TASK gives C_Si–H complex near the SiO<sub>2</sub>/4H-SiC(11-20) interface (6.8 Å on the 4H-SiC side of interface 1) (remark: one site in one model; the same calculation in HSE06 missed its lab check) a +1/0 trap level above the valence band edge of 4H-SiC of 1.25 eV and a 0/-1 trap level above the valence band edge of 4H-SiC of 2.30 eV.